Ge2Si≡Si• center near the interface of HfO$_2$/SiO$_2$ with Si$_{0.75}$Ge$_{0.25}$(001) coherently strained to Si, 0.6 Å into the Si0.75Ge0.25 from interface 4, the lower (001) face of Si0.75Ge0.25 against SiO2, total charge 0, reaction: Si• + HF → Si-F + H by RPBE (remark: one path at one site in one model; a route with other bond changes is lower; the released atom ends up bonded, not free; not checked against measurements) -> apparent activation energy relative to the separated neutral dangling bond and gas-phase HF 1.89 eV
monoclinic HfO$_2$, Si$_{Hf}$, neutral, Si relaxed off-center by HSE06 hybrid DFT -> on-site IFC of Si (softest axis) 25.2 eV/Å², intermediate principal on-site spring constant k$_{mid}$ of silicon 36.9 eV/Å², on-site force constant of Si along the stiffest direction 40.3 eV/Å²
In-Ga-Zn oxide (amorphous, 2:1:1 metal atomic ratio), O atom (bonded to 3 In and 1 Zn; 3.40 Å from the defect) at an O vacancy (charge +2; the missing O was bonded to 1 In, 1 Ga and 2 Zn; nearest metals Zn at 1.9 Å, In at 2.4 Å, Zn at 2.8 Å, Ga at 2.8 Å and Ga at 3.6 Å) by r2SCAN meta-GGA (remark: not checked against measurements; a learned potential made the glass; includes a lasting rearrangement of the glass; without the cell's charged background, about 0.2 eV higher per unit of positive charge; with the core hole its sign may differ) -> initial-state O 1s core-level binding energy shift relative to the O average in the defect-free film 0.09 eV, O 1s BE shift (initial state only, same atom, defective minus pristine) -0.12 eV
Al in Fm-3m, free-standing 3.91 nm thick (111) film, 17 atomic layers by r2SCAN meta-GGA -> relaxed interlayer spacing d_1,2 (layers numbered from the top) 2.320 Å, relaxed interlayer spacing d_2,3 (layers numbered from the top) 2.295 Å, relaxed interlayer spacing d_3,4 (layers numbered from the top) 2.309 Å
Mo(acac)2(ad) → Mo(CH$_3$C(O)CHC(CH$_2$)O)(acac)(ad) + H(ad) on the (321) face of molybdenum, acac: acetylacetonate by r2SCAN+rVV10//rev-vdW-DF2 (remark: the same calculation in rev-vdW-DF2 missed its lab check; the top lies below the separated reactants or products) -> transition-state energy relative to the adsorbed reactant -0.10 eV
H-terminated Si(100)-(2×1) (one H per dimer atom), etch step (*Si)2(*SiH)SiF + HF(g) → (*Si)(*SiH)SiF2 + *SiH (HF breaking the Si-Si back bond; doped with As; As in place of a subsurface Si, two bonds from the site), cell area 1.18 nm² by HSE06-D3(BJ)//r2SCAN+rVV10 (remark: r2SCAN+rVV10 missed its lab check on barriers; a lower path may exist; a state is metallic, and so sensitive to the k-mesh; for very heavy doping, and the dopant's effect is uncertain by about 0.1 eV; its electronic state is in doubt) -> activation barrier relative to the adsorbed reactants 1.77 eV, E$_{TS}$ (relative to separated reactants) 1.44 eV, reverse barrier height 1.97 eV
substitutional In atom in the top layer of W(100) by RPBE on rescaled rev-vdW-DF2 geometries (remark: the same calculation in rev-vdW-DF2 missed its lab check on pure metals) -> E$_{form}$(In_W) with respect to InH$_3$(g) − 3/2 H$_2$(g) and solid W -3.02 eV, segregation energy E$_{seg}$ with respect to the same type of site at a depth of 4.6 Å (negative if this site is favoured) -3.69 eV
rutile TiO2 with 1 Mg for Ti and 1 O vacancy in 12 formula units, lowest arrangement found, stress-free, space group Pm, the ideal rutile cell's axes a ≤ b by r2SCAN+rVV10 (remark: not checked against measurements; undoped rutile TiO2 comes out much too soft; includes local shifts around the defects) -> mean Ti polar displacement ⟨u$_a$⟩ 0.002 Å, site-averaged Ti polar displacement δ$_b$ 0.002 Å, mean Ti polar displacement along the c axis 0.061 Å
transition state in the aqueous cleavage of the Si-O bond of Si(CH3)3-OSi(OH)3 (a cluster model of a silylated oxide or low-k film) by water (helped by HF), 3 further explicit waters, etchant at 1 mol/L, direct path with no adduct; at this point: Si-O forms, Si-O breaks and H transfer by B3LYP-D4/C-PCM -> d(Si–O) for the bond to the leaving group 2.363 Å, magnitude of the imaginary vibrational frequency 67 cm^-1, interatomic distance r(Si-O) for the developing bond 1.896 Å, angle between the incoming and leaving groups at the reaction center 176 deg
Nb in No. 229, exchange of a solute Ge atom with a neighboring Nb vacancy, hop length 2.86 Å, hop vector (0.5, 0.5, 0.5) in units of the lattice vectors a, b, c by PBEsol + a wind-force scattering model (remark: the same calculation in r2SCAN missed its lab check; its sign is often wrong in transition metals) -> electromigration wind-force coefficient K, Z*$_{wind}$ × ρ, with j parallel to the jump vector (negative = force in the direction of electron flow) 71 μΩ·cm
adsorbate-free Cu(111), C atom (bonded to 2 H, C and Al, and to Cu of the surface) of intact adsorbed AlEt3, adsorbed at a surface density of 1.14 × 10¹⁴ per cm² by RPBE ΔSCF on r2SCAN+rVV10 geometries (remark: not checked against measurements) -> core-level C 1s binding-energy shift (relative to C bonded to 2 H, C and Al in gaseous AlEt3, after adding the adsorbate-free surface's work function) -1.05 eV
Fe_5 cluster on monolayer MoS$_2$, best structure from the search, no reaction with the substrate by DFT (PBEsol) (remark: the same calculation in r2SCAN+rVV10 missed its lab check; rests on an intact structure that is metastable against reacting with the surface) -> energy per atom to break the cluster up completely into isolated adatoms on the surface 0.82 eV, detachment energy of one atom to an isolated adatom 1.11 eV, energy per atom above the bulk-metal reference 1.96 eV, binding energy per atom relative to free atoms (positive = bound) 3.70 eV, splitting energy into 3-atom + 2-atom adsorbed clusters 2.11 eV
Cl on O's site in amorphous In-Ga-Zn oxide (In:Ga:Zn = 3:1:1), at an O site originally bonded to In at 2.06 Å, In at 2.06 Å, In at 2.17 Å by DD-PBE0 (remark: a learned potential made the glass; not checked against measurements; one site in one model) -> energy of reaction of ½Cl$_2$ with the oxygen vacancy of charge 0 to give a filled site of charge +1 (Fermi level at the bottom of the conduction band, negative if energetically favourable) -1.31 eV, energy of reaction of ½Cl$_2$ with the oxygen vacancy of charge +2 to give a filled site of charge +1 (Fermi level at the bottom of the conduction band, negative if energetically favourable) -2.53 eV
4H-SiC, F$_{C}$, 4H polytype, charge +2, spin 1/2, on the quasi-cubic site of C, about Cs symmetry, nucleus: C with 4 Si at 1.87 to 1.89 Å, 4.55 Å from the atom with the most spin, mean of 2 alike by DD-PBE0 on HSE06 geometries (remark: this charge is never the stable one) -> A$_{iso}$(¹³C) 17.7 MHz, dipolar part of the ¹³C hyperfine interaction, (A∥ − A$_{iso}$)/2 0.55 MHz, Voronoi atomic spin population ρ 0.009 electrons
interstitial H near the interface of amorphous Al2O3 on amorphous InGaZnO4, 4.5 Å into the amorphous InGaZnO4 from interface 1, bonded to 1 O at charge +1, bonded to 1 Ga at charge -1 by TASK (remark: one site in one model; the glass itself may hold the carrier; its depth differs with its charge; the same calculation in HSE06 missed its lab check) -> ε(+1/-1) − E$_{VBM}$, a-InGaZnO$_4$ 2.36 eV
Tl-doped β-Ga$_2$O$_3$ (C2/m, 8.33% of Ga sites substituted, 3.2×10²¹ cm⁻³), ordered array of neutral impurities, 6 nearest-neighbor O, pure host's r2SCAN lattice, local symmetry C$_s$, spin-orbit coupling neglected by HSE06 on r2SCAN geometries (remark: not checked against measurements) -> electron–dopant scattering potential (rms matrix element × cell volume) for states 0.87 Å⁻¹ apart and 1.74 eV from the band edge 120 eV Å³
rock salt MgO, In$_{Mg}$ by HSE06 hybrid DFT -> nearest-neighbor In-O distance (charge state +1) 2.14 Å, magnitude of the In displacement from its lattice site for defect charge +1 0.00 Å, nearest-neighbor In-O distance (charge state -1) 2.35 Å, magnitude of the In displacement from its lattice site for defect charge -1 0.00 Å
Ru in No. 225, coherent (111) twin boundary by LDA on r2SCAN geometries (remark: not checked against measurements) -> fault energy per unit area -244 mJ/m²
amorphous indium-zinc oxide (5:1 In:Zn), O atom (bonded to 4 In; 3.05 Å from the defect) at an O vacancy holding two H (charge +2; as one H on metal and a hydroxyl; the missing O was bonded to 4 In and 1 Zn; nearest metals Zn at 2.0 Å, In at 2.3 Å, In at 2.6 Å, In at 2.7 Å and In at 2.8 Å) by HSE06 on r2SCAN geometries (remark: such values missed their lab check; a learned potential made the glass) -> ¹⁷O quadrupolar coupling constant C_Q -1.42 MHz
gaseous GaCl3(PMe3), name: trichloro(trimethylphosphine)gallium by binary-encounter-Bethe (BEB) theory on Hartree-Fock orbitals with an ωB97M-V threshold (remark: not checked against measurements) -> Maxwellian-averaged ionization rate coefficient at an electron temperature of 2 eV 4e-16 m³/s, Maxwellian-averaged ionization rate coefficient at an electron temperature of 3 eV 3.8e-15 m³/s, Maxwellian-averaged ionization rate coefficient at an electron temperature of 5 eV 2.8e-14 m³/s, Maxwellian-averaged ionization rate coefficient at an electron temperature of 10 eV 1.5e-13 m³/s
WC in No. 187, copper diffusion via vacancies, substituting for C, as a complex with a vacant C site by r2SCAN meta-GGA (remark: this method missed its lab check) -> activation energy for diffusion with a frozen-in vacancy concentration 2.54 eV
gas-phase reaction [GaH2(NH2)]2 → 2 GaH2(NH2) by ωB97M-V//PBE0-D3(BJ) (remark: not checked against measurements) -> ΔH$_{diss}$(298 K) 184.6 kJ mol⁻¹, reaction Gibbs free energy at 298 K and 1 bar 128 kJ mol⁻¹, reaction Gibbs free energy at 500 K and 1 bar 89 kJ mol⁻¹, reaction Gibbs free energy at 700 K and 1 bar 51 kJ mol⁻¹
vertical heterojunction of single-layer WS$_2$ over single-layer MoS$_2$ in parallel AbA CaC stacking, registry given bottom first, anions in caps, strained to a shared lattice constant a by rev-vdW-DF2 (remark: not checked against measurements; sensitive to the choice of valence shells) -> relative energy with respect to AbA BcB stacking -0.99 meV per unit cell, d$_{int}$ (distance between the layers' facing atomic planes) 3.034 Å
surface reaction Al(C$_2$H$_5$)(CH$_3$O)_ads → Al(CH$_3$O)_ads + C$_2$H$_5$_ads on Al$_3$Ta(110), Al termination by harmonic transition-state theory on optB88-vdW//rev-vdW-DF2 (remark: the same calculation in rev-vdW-DF2 missed its lab check on barriers) -> lg(k$_{fwd}$/s⁻¹) at 200 °C 1.6, lg(k$_{fwd}$/s⁻¹) at 300 °C 3.4, lg(k$_{fwd}$/s⁻¹) at 400 °C 4.7, log10 k$_b$ (s⁻¹ per site, unit coverages) at 300 °C 10.8